1. InFe4Hf (F-43m, No. 216): r2SCAN interband ε2 at 0.5 eV 114, interband ε2 at 0.75 eV 79, interband ε2 at 1 eV 39, interband ε2 at 1.25 eV 25, interband ε2 at 1.5 eV 25, interband ε2 at 2 eV 25
2. PtRh (P4/mmm, No. 123): r2SCAN interband ε2 at 0.5 eV 96, interband ε2 at 0.75 eV 68, interband ε2 at 1 eV 53, interband ε2 at 1.25 eV 43, interband ε2 at 1.5 eV 37, interband ε2 at 2 eV 25